{"formula": "the aqueous conversion of [Ba(C4H5O6)(H2O)8]⁺ (tricapped trigonal prismatic, singlet, ligand bound by 1 carboxyl O, protonated at alcohol O ×2 and carboxyl O) to [Ba(C4H5O6)(H2O)7]⁺ (dodecahedral, singlet, ligand bound by 1 carboxyl O, protonated at alcohol O ×2 and carboxyl O)", "case": "balanced by liquid water; ligand, in any protonation state: L-tartrate", "xc": "r2SCAN-D4/SMD//B3LYP-D4 with no outer waters", "remark": "not checked against measurements", "standard Gibbs energy change at 25 °C [kJ/mol]": 3.4}
{"formula": "bare (-111) surface of monoclinic ZrO2", "case": "C atom (bonded to H, 2 C and Zr; one of 5 alike) of intact adsorbed ZrCp(NMe2)3, surface coverage 0.75 nm⁻²", "xc": "r2SCAN+rVV10", "bond length C-H [Å]": 1.08, "bond length C-C [Å]": 1.41, "bond length C-Zr [Å]": 2.63, "height above the adsorbate-free surface's top heavy atom [Å]": 4.1}
{"formula": "θ-aluminum oxide", "case": "defect pair of Mg incorporated on the Al sublattice and Hf incorporated on the Al sublattice, charge +1, spin 1/2, on the Al site with 6 O at a mean 1.93 Å and the Al site with 6 O at a mean 1.93 Å, about C1 symmetry, nucleus: O with 2 Al at 1.73 Å and 1 Mg at 1.97 Å, 2.9 Å from the atom with the most spin", "xc": "r2SCAN on HSE06 geometries", "remark": "HSE06, which gave the structure, may spread the hole too far; in a test radical the isotropic part was over 25% off the all-electron value", "isotropic ¹⁷O hyperfine coupling a [MHz]": -5.74, "axial ¹⁷O hyperfine coupling b (A∥ = a + 2b) [MHz]": -7.44}
{"formula": "CH3CH2I adsorbed on Mo(110) precovered with 5.3 Br per nm²", "case": "1.12 nm² cell", "xc": "rev-vdW-DF2", "net Bader charge on the adsorbate [e]": -0.06, "work function change on adsorption [eV]": -0.56, "highest harmonic wavenumber of the adsorbate [cm-1]": 3067}
{"formula": "hexagonal lanthana", "case": "Cu incorporated on the La sublattice, charge +2, spin 1, about C1 symmetry, nucleus: La with 7 O at 2.34 to 2.81 Å, 2.72 Å from the atom with the most spin, mean of 2 alike", "xc": "r2SCAN on HSE06 geometries", "remark": "a lower, rearranged state exists", "net spin on the atom (in its Voronoi cell) [electrons]": -0.006}
{"formula": "Si0.75Ge0.25(001)/SiO2 heterostructure with the Si0.75Ge0.25 epitaxially strained to Si", "case": "Ge vacancy (charge -1; spin moment 1 μB; 6.3 Å into the Si0.75Ge0.25 from the interface; nearest its centre are Si at 1.7 Å, Si at 2.0 Å and Ge at 2.0 Å) in a stack", "xc": "PBEsol on HSE06 geometries", "remark": "atoms' shifts narrowly missed their lab check; one small model of the interface; the alloy is an ordered stand-in", "initial-state Si 2p binding-energy shift caused by the defect (one atom 1.7 Å from the defect's centre) [eV]": 0.53, "initial-state Si 2p binding-energy shift caused by the defect (one atom 2.0 Å from the defect's centre) [eV]": -0.25, "initial-state Ge 2p binding-energy shift caused by the defect (one atom 2.0 Å from the defect's centre) [eV]": -0.59, "initial-state Si 2p binding-energy shift caused by the defect (one atom 2.4 Å from the defect's centre) [eV]": -0.35, "initial-state Si 2p binding-energy shift caused by the defect (one atom 3.5 Å from the defect's centre, the lower in value of 2 sorts there) [eV]": -0.23, "initial-state Si 2p binding-energy shift caused by the defect (one atom 3.5 Å from the defect's centre, the higher in value of 2 sorts there) [eV]": -0.17}
{"formula": "C", "sg": "Fd-3m", "case": "Si on C's site next to a vacancy of C, charge +1, spin 1/2, about C2h symmetry, nucleus: Si with 6 C at 1.98 to 2.00 Å, part of the defect, 1.98 Å from the atom with the most spin", "xc": "PBEsol on HSE06 geometries", "remark": "the isotropic part lacks core polarization", "isotropic ²⁹Si hyperfine coupling a [MHz]": 38.0, "axial ²⁹Si hyperfine coupling b (A∥ = a + 2b) [MHz]": 0.61}
{"formula": "otherwise clean GaP(110)", "case": "reaction C2H5* → H* + C2H4(g) (β-hydride elimination; the group's β H atom goes to a surface P atom that is bonded to its site) at two bonded surface atoms (Ga-C2H5 and bare P), 1.25 nm² cell", "xc": "r2SCAN+rVV10", "length of the new H-P bond in the product [Å]": 1.42}
{"formula": "the aqueous cleavage of the Si-Si bond of SiHF2-SiH3 (a cluster model of silicon) by F⁻ with NH4⁺", "case": "3 further explicit waters, etchant at 1 mol/L, its parts already together, associative path", "xc": "ωB97M-V/SMD//B3LYP-D4", "remark": "this method missed its lab check", "Gibbs energy barrier at 25 °C (largest rise from the reactants or any minimum reached first, even off the path) [kJ/mol]": 71.5, "log10 of the Eyring rate per bond in s⁻¹ (25 °C, 1 mol/L of preassociated etchant)": 0.3}
{"formula": "gaseous GaMe2(hmds)", "case": "name: (bis(trimethylsilyl)amido)dimethylgallium", "xc": "B2GP-PLYP-D3(BJ)//ωB97X-D3(BJ)", "remark": "not checked against measurements", "adiabatic ionization energy [eV]": 7.70, "adiabatic electron affinity [eV]": 0.12, "anion vertical detachment energy [eV]": 1.29}
{"formula": "reaction Ru(acac)2(CO)2* → Ru(acac)2(CO)* + CO* on Ru(10-15) precovered with 4.1 CH3 per nm²", "case": "1.69 nm² cell, acac: acetylacetonate", "xc": "harmonic transition-state theory on RPBE//rev-vdW-DF2", "remark": "may be too fast, as any rise to the separated fragments isn't counted; the reactant is unbound in this method, so this means little", "log10 of the forward rate constant in s⁻¹ (200 °C)": 12.4, "log10 of the forward rate constant in s⁻¹ (300 °C)": 12.5, "log10 of the forward rate constant in s⁻¹ (400 °C)": 12.6}
{"formula": "amorphous oxide with a metal composition of In:Ga:Zn = 10:1:1", "case": "O atom (bonded to 2 In and 1 Zn; to 3 In and 1 Zn without the defect; 3.31 Å from the defect) at an O vacancy (charge +2; the missing O was bonded to 2 In and 1 Zn; nearest metals In at 2.4 Å, Zn at 2.5 Å, In at 2.6 Å, In at 3.3 Å and In at 3.6 Å)", "xc": "LAK on r2SCAN geometries", "remark": "such values missed their lab check; a learned potential made the glass; the structure isn't a minimum in HSE06; includes a lasting rearrangement of the glass", "quadrupole coupling C_Q of ¹⁷O [MHz]": 5.36}